Computed values

Crystal; Space group; Theory; Result
NaBi(BO3)2; No. 148; r2SCAN, averaged at 300 K; avg. mh* 4.98 m_0
barium copper antimonide BaCu2Sb2; No. 139; r2SCAN+rVV10; E_f -0.5 eV atom⁻¹